Computed values

| Crystal | Case | Functional | Remark | In 3d5/2 core ionization energy (relative to the vacuum level of the surface with no adsorbate, calibrated using one experimental peak) [eV] |
|---|---|---|---|---|
| clean InP(110) surface | surface In atom (bonded to 3 P, and to O of the adsorbate; 0.4 Å below the adsorbate-free surface's top heavy atom) beside intact adsorbed RuO4, coverage = 0.68/nm2 | PBEsol ΔSCF on r²SCAN+rVV10 geometries | its lab check passed, but had no case like this; partly dissociated, with a bond stretched by over 18%; its calibration, in a metal, may not carry over; at best metastable, as a reacted form is lower | 448.96 |
| In2O3(111) (bixbyite, clean surface) | surface In atom (bonded to 5 O, and to N of the adsorbate; 1.0 Å below the adsorbate-free surface's top heavy atom; one of 2 alike) beside intact adsorbed SiMe2(NMe2)2, coverage = 0.56/nm2 | r²SCAN ΔSCF on r²SCAN+rVV10 geometries | its lab check passed, but had no case like this; its calibration, in a metal, may not carry over | 449.48 |
| clean InAs(110) surface | surface In atom (bonded to 3 As, and to Cl of the adsorbate; 0.3 Å below the adsorbate-free surface's top heavy atom) beside the adsorbed product of the step TiCl4 → TiCl3* + Cl*, coverage = 0.64/nm2 | r²SCAN ΔSCF on r²SCAN+rVV10 geometries | its lab check passed, but had no case like this; its calibration, in a metal, may not carry over; the product may have lower forms | 449.12 |